Formula & Symmetry & System & Theory & Remark & Surface energy [J/m²] \\
\hline
As6 Ca4 Ir7(321) & Im-3m & - & r2SCAN & - & 1.26 \\
Zn2Ga7As9 & Imm2 & (011) surface & r2SCAN & - & 0.68 \\
C3 Pt2 Zr4(0001) & P-3m1 & - & r2SCAN & - & 0.96 \\
Ba15 Gd1 Mg1 O40 Sc15(100) & P1 & - & r2SCAN & - & 1.08 \\
N19 Ta20(10-17) & R-3m & - & r2SCAN & - & 3.04 \\
Cd1 Mg2 S3(10-1) & C2/m & - & r2SCAN & - & 0.45 \\
LiLa2SbO6 & P21/c & (112) surface & r2SCAN & - & 1.13 \\
Cs2CdTe2 & Ibam & (130) surface & r²SCAN+rVV10 & - & 0.23 \\
Ca11 Mg21 Na2 O36 Pt2(20-1) & Cm & - & r2SCAN & - & 1.70 \\
Ca1 In1 Se8 Y3 Zn1(111) & Pmc21 & - & r²SCAN+rVV10 & - & 0.63 \\
Ba1 Bi2 Mg2(01-12) & P-3m1 & - & r²SCAN+rVV10 & - & 0.63 \\
Ca15 Hf2 O48 Tc2 Ti13(010) & P1 & - & r2SCAN & - & 1.29 \\
Ga2 O3(0001) & P63/mmc & - & r2SCAN & - & 1.36 \\
Co1 Ga1 Sn1(01-15) & R-3m & nonmagnetic calculation & r2SCAN & - & 1.06 \\
Mg1 Pt2 Si1(11-22) & P63/mmc & - & r2SCAN & - & 1.50 \\
Sc2Zr3CoNi4Sn5 & C2 & (10-1) surface & r2SCAN & - & 1.73 \\
Pr1 S3 Sc1(001) & Pnma & - & r2SCAN & - & 0.81 \\
CdSiN2 & Pna21 & (100) surface & r2SCAN & - & 1.72 \\
B6 N6 Na1 S6 Ti12(0001) & P-62m & different surface termination & r2SCAN & - & 0.45 \\
O3 Ra1 Ti1(10-12) & P63/mmc & - & r²SCAN+rVV10 & - & 1.33 \\
Hf2 Ir2 Rh5 Sb7 Ta4(11-1) & P1 & - & r2SCAN & may be polar & 1.83 \\
Nb2 O5(001) & Pmmn & - & r2SCAN & - & 0.65 \\
O7 Se2 Tl2(110) & C2/c & - & r²SCAN+rVV10 & perhaps lowered by a distortion & 0.26 \\
CsCl-type RuAl(100) & - & - & r2SCAN & - & 2.80 \\